Crystal & System & Functional & Remark & E$_m$ of the substitutional Al–Cu vacancy pair along [$\bar{1}$01] [eV] & E$_m$ of the substitutional Al–Cu vacancy pair along [1$\bar{2}$1] [eV] & Aluminum interstitial or interstitialcy migration barrier in the [$\bar{1}$01] direction [eV] & Aluminum interstitial or interstitialcy migration barrier in the [1$\bar{2}$1] direction [eV] \\
\hline
Al diffusion along the coincidence interface of Cu(111) with N-terminated wurtzite AlN(000-1) & matched at 13:9 surface cells, rotated by 13.9°, AlN strained by -2.2% and -2.2% & DFT (r2SCAN) & this method missed its lab check; an idealized interface; the cell's two interfaces act on each other across the thin layer & 1.33 & 1.33 & 0.78 & 0.78 \\